Simulation summary

At the r2SCAN level, HfTiW [Imma] shows a mass density of 12.44 g/cm³, an average nearest-neighbour interatomic distance of 2.796 Å, a unit-cell parameter a of 5.212 Å, a lattice constant b of 5.582 Å, a unit-cell edge length c of 7.530 Å and a mean bond length between the Hf site and its 16 nearest neighbours of 3.186 Å. At the PBEsol level, ScCdPt2In2 [P-4m2] shows a ΔE_f of -0.58 eV atom⁻¹. According to PBEsol, NbRu3Si2 [P4/mmm] has a mean density of states in a window of roughly ±0.4 eV centred on E_F of 0.555 states/eV per atom and a highest Γ-point phonon frequency of the simulation cell of 413.1 cm-1. At the EV93 level, AlGa3Se4 [C2] shows an average ε_∞ of 9.107 and a long-wavelength index of refraction (isotropic average) of 3.018. At the PBEsol level, NaLiZrSe3 [C2/m] (+1.6% biaxial strain in the (001) plane, other dimensions held) shows an elastic strain energy of 3.553 meV/atom and an average in-plane stress (σ_xx + σ_yy)/2 (tensile > 0) of 1.577 GPa. At the PBEsol+DMFT level, Ti2TaBi [P4/mmm] shows a largest lasting magnetic moment of any d shell in the paramagnetic regime of 0.147 Bohr magnetons, a largest instantaneous d-electron local moment of 1.650 Bohr magnetons and a quasiparticle mass enhancement of 1.154. According to PBEsol, MgZn2WP4 [I-42m] has a C44 of 18.75 GPa, a ν_VRH of 0.380, a longitudinal sound speed in the polycrystalline material of 4.653 km s⁻¹, a polycrystalline transverse sound velocity of 2.046 km s⁻¹ and a θ_D from elastic constants of 249.2 K. At the r2SCAN level, Y4AsP2Se [P2/m] (remark: without LO-TO splitting) shows a maximum zone-center phonon frequency (no LO-TO splitting) of 307 cm-1. According to HSEsol, CaPtAs [P-6m2] has a mean density of states in a window of roughly ±0.2 eV centred on E_F of 0.359 states/eV per atom. According to rev-vdW-DF2, Fe2Sb2O7 [C2/m] (remark: not the ground state) has a total magnetic moment per atom of 0.75 μB per atom. At the HSE06 level, L21 TiCu2In shows a ΔE_f of -0.14 eV atom⁻¹. According to DD-PBE0, Ca2SeF2 [I4/mmm] has a calculated bandgap of 4.40 eV. According to r2SCAN, BeAg2GeS4 [I-4] (+1.12% shear strain between [110] and [001]) has an average nearest-neighbour interatomic distance of 2.238 Å, a shortest bond length from S to its first coordination sphere of 2.112 Å and a longest S–X distance (X = first-shell neighbor) of 2.568 Å. At the PET-OMAD-S (machine-learned potential) level, HfZrCN [P4/mmm] shows a cell volume per atom of 12.0 Å^3/atom. According to HSE06, MoAlGe [P3212] (on the lattice of MoSiGe) (remark: without LO-TO splitting) has a maximum zone-center phonon frequency (no LO-TO splitting) of 389 cm-1. According to LDA, AuNi5Sn2 [I4/mmm] has a ΔE_f of -0.16 eV atom⁻¹. At the HSE06 level, CsKIn2O2 [Cm] (+3.6% shear strain between [001] and [010]) shows a minimum optical phonon frequency ω_min at the Γ point (imaginary modes negative) of 50.20 cm-1. At the BLYP level, cubic CsCdCl3 [Pm-3m] (+4.5% biaxial strain in the (001) plane) shows a minimum optical phonon frequency ω_min at the Γ point (imaginary modes negative) of -51.09 cm-1. At the PBEsol level, Ta2NbWRu2 [Cmmm] (-3% uniaxial strain along [001]) (remark: without LO-TO splitting) shows a maximum zone-center phonon frequency (no LO-TO splitting) of 244 cm-1. At the PBEsol level, Pb3SeTe2 [Immm] shows a calculated bandgap of 0.40 eV. At the B1WC level, BaSb2B2O7 [R32] shows a calculated bandgap of 3.45 eV. At the PET-OMAD-S (machine-learned potential) level, Ga6P4AsSb [P3m1] shows a cell volume per atom of 21.8 Å^3/atom. At the r2SCAN level, LiCuHgSiS4 [I-4] shows a ΔE_f of -0.76 eV atom⁻¹. At the SCAN+rVV10 level, Ca4Mg4Sn3Ge [I4mm] (remark: doubtful: it includes the strain energy of another functional's geometry) shows a ΔE_f of -0.61 eV atom⁻¹.